Simulation summary

With DFT (r2SCAN), we obtain for a Lu2Cu2Sn(2 2 1) slab [P4/mbm] a surface energy σ of 1.34 J/m².
Calculations on MnF3 (manganese(III) fluoride) [C2/c] with r²SCAN+rVV10 yield a crystal density of 3.84 g/cc and a cohesive energy per atom of 4.40 eV per atom. In the lab, MnF3 (C2/c) shows a density of 3.701 g/cm³ (monoclinic, VF3 type, powder, 291 K, X-ray diffraction) and a cohesive energy of 4.12 eV per atom (heats of formation).
With DFT (PBEsol), we obtain for Ta3Ge2 [P4/mbm] an elastic shear modulus of 96 GPa and a Young's modulus of elasticity of 248 GPa.
With r²SCAN+rVV10, we obtain for Th2ZnGa3 [Fmmm] an elastic shear modulus of 73 GPa and a Young's modulus of elasticity of 177 GPa.